Calculated properties

compound  symmetry  functional  maximum Pockels coefficient r_max [pm/V]  maximum electro-optic figure of merit n³r [pm/V]  highest n³r normalized by the relative permittivity in the field direction [pm/V]
Zn3Te2Se  Cc  r2SCAN and r2SCAN+rVV10  3.68  74.6  7.35
GaLaOS2  Pca2_1  DFT-r2SCAN  1.18  14.9  1.12
WZnCa2N4  Pmn2_1  DFT-r2SCAN  1.98  23.8  2.02
AuPS2  Pm  r2SCAN and r2SCAN+rVV10  4.90  88.2  8.70
Al2CaSiO6  Cc  DFT-r2SCAN  1.58  8.12  0.95
KNaTeO3·3H2O  P31c  DFT-r2SCAN  1.34  5.61  1.04
Al2Ca2SiO7  P2_1  DFT-r2SCAN  0.52  2.45  0.25
ZnCa3Ge5O14  P321  DFT-r2SCAN  3.99  24.5  1.21